β-Si3N4(0001) with 6.0 NH2 and 6.0 NH per nm², after adsorbing 5.3 HF per nm² (1.50 nm² cell) was studied in r²SCAN+rVV10, where its HOMO level of the slab's upper half relative to vacuum equals -4.75 eV and its E<sub>CBM</sub> − E<sub>vac</sub> for the slab's top half equals -0.66 eV.